Computed values

PET-OMat-S (machine-learned potential) run on MgCdSn2O4 in Cmmm finished: bulk modulus K = 91 GPa
r²SCAN run on Hf1 Ni1 Pt2 in I4/mmm, tetragonal finished: bulk modulus K = 230 GPa